According to vdW-DF-cx, TiWO$_5$ in #107 (remark: doubtful) has a conduction-band effective mass of 0.37 m0.

At the GLLB-SC level, silicon (Si) in #217 (at 2 gigapascals) shows a conduction-band effective mass of 0.51 m0. Experiment gives Si (phase not stated) at ambient pressure an electron mass of 0.19 m_e (light electrons (smaller of two masses)).